1. intralayer interstitial C in free-standing monolayer HfS2 (1T phase): rev-vdW-DF2 (remark: the same atoms are lower as another defect; one charge is never the lowest in HSE06 (negative U); such values missed their lab check) (+2/+1) charge transition level above the VBM 0.28 eV, (+2/+1) charge transition level below the CBM 0.95 eV, position of the +2/+1 defect transition level relative to E_vac -6.24 eV, (+1/0) charge transition level above the VBM 0.25 eV, (+1/0) charge transition level below the CBM 0.97 eV, position of the +1/0 defect transition level relative to E_vac -6.26 eV
2. Mo(CH3NCH2)(N(CH3)2)3 adsorbed on Mo(110) precovered with 24.0 B per nm², 1.75 nm² surface supercell: rev-vdW-DF2 (remark: the search may have missed a lower arrangement of the layer) net charge of the adsorbed species by Bader analysis -0.67 e, adsorbate-induced work function change -1.40 eV, highest harmonic vibrational frequency of the adsorbate 3080 1/cm
3. freestanding Hf0.5Zr0.5O2 membrane with (011) faces and 8 cation layers, derived from the polar oIII polymorph (Pca2_1), polar c axis, alternating Hf/Zr planes, 3 × (O → NH) per 37 Å² surface cell on each side: r2SCAN+rVV10 (remark: not checked against measurements; it may have no barrier to the lower form; only metastable) effective co-ordination number of cation layer 1, counting inwards from the face with positive bound polarisation charge 5.6, effective co-ordination number of cation layer 2, counting inwards from the face with positive bound polarisation charge 6.5, effective co-ordination number of cation layer 3, counting inwards from the face with positive bound polarisation charge 6.6, effective co-ordination number of cation layer 4, counting inwards from the face with positive bound polarisation charge 6.3, effective co-ordination number of cation layer 5, counting inwards from the face with positive bound polarisation charge 6.4, effective co-ordination number of cation layer 6, counting inwards from the face with positive bound polarisation charge 6.5
4. gaseous WS, name: tungsten monosulfide: B2GP-PLYP-D3(BJ)//ωB97X-D3(BJ) (remark: not checked against measurements; includes a large, rough spin-orbit shift; a ground state's spin is unsure; spin-contaminated) vertical ionization energy 7.54 eV, adiabatic ionization energy 7.52 eV
5. hexagonal gallium(III) nitride, missing Ga atom (V_Ga), charge 0, spin 3/2, about C3v symmetry, nucleus: Ga with 4 N at 1.92 to 1.96 Å, 1.92 Å from the atom with the most spin, mean of 6 alike: HSE06 (remark: the isotropic part lacks core polarization) Fermi contact term for ⁶⁹Ga -30.8 MHz, b(⁶⁹Ga) (axial hf term, A∥ = a + 2b) -0.37 MHz
6. bare (0001)-oriented α-Al2O3 substrate, reaction H2S → SH* + H* (dissociative adsorption), surface cell area 1.37 nm²: transition-state theory on ωB97M-V//r2SCAN+rVV10 (remark: r2SCAN+rVV10 missed its lab check on barriers) log10 of the rate constant in s⁻¹ from the adsorbed state at 100 °C 10.4, log10 of the rate constant in s⁻¹ from the adsorbed state at 200 °C 10.7, log10 of the rate constant in s⁻¹ from the adsorbed state at 300 °C 10.9, log10 of the rate constant in s⁻¹ from the adsorbed state at 400 °C 11.1
7. Ge(100)-(2×1) with coadsorbed OH and H (one pair per dimer, all OH along one edge of the dimer row), band of the O-H stretch of OH bonded to Ge (3 modes per cell) at the reacting site before the step O-H* + MoO2Cl2 → O-MoO2Cl* + HCl, 1.3 nm² supercell: r2SCAN+rVV10 average interatomic distance in the bonds that stretch 0.965 Å, longitudinal interatomic force constant (Cartesian IFC) of the bond 48.8 eV/Å²
8. gaseous tungsten hexachloride (WCl6), Cl atom (bonded to W; one of 6 alike), molecule in vacuo: HSE06 ΔSCF on r2SCAN+rVV10 geometries (remark: its lab check passed, but lacked some of these elements) chlorine 2p3/2 ionisation energy referred to the vacuum level and calibrated against one measured line 205.73 eV, chemical shift ΔE_b of the chlorine 2p3/2 binding energy relative to chlorine bonded to hydrogen in HCl vapour -1.66 eV